Computed values

K3H5P4O14 (C2/c)
functional: DFT (r2SCAN)
formation energy: -2.05 eV/atom

Tl4HgI4Br2 (P4/mnc)
functional: DFT (r2SCAN)
formation energy: -0.73 eV/atom

ReC (Pm-3m)
functional: DFT-PBE
formation energy: 0.60 eV/atom

HfAl4C4 (P-3m1)
functional: DFT (r2SCAN)
formation energy: -0.41 eV/atom

BaMg2GeSi (I4mm)
functional: DFT (r2SCAN)
formation energy: -0.48 eV/atom

BaPtSe (P213)
functional: hybrid DFT (HSE06)
formation energy: -1.23 eV/atom

Mg3In (I4/mmm)
functional: DFT-PBEsol
formation energy: -0.09 eV/atom

SrLuMoH7 (P3m1)
functional: DFT (r2SCAN)
formation energy: -0.37 eV/atom

α-zinc diphosphide (P43212)
functional: DFT (r2SCAN)
formation energy: -0.33 eV/atom
experimental value: formation enthalpy = -101.7 kJ/mol (tetragonal, 298 K)

Y2PdTe6 (C2/m)
functional: r2SCAN+rVV10
formation energy: -0.89 eV/atom

Er3AuGeS7 (P63)
functional: DFT-PBEsol
formation energy: -1.43 eV/atom

MnRuAs (P4/nmm)
functional: DFT (r2SCAN)
formation energy: -0.35 eV/atom

Ba2LaSbO6 (R-3)
functional: DFT-PBEsol
formation energy: -2.69 eV/atom

TlNi2S3 (P-3m1)
functional: r2SCAN+rVV10
formation energy: -0.49 eV/atom

Sc2W2AlC2N (R-3m)
functional: DFT (r2SCAN)
formation energy: -0.82 eV/atom

BaIr2Si2 (I4/mmm)
functional: DFT (r2SCAN)
formation energy: -0.90 eV/atom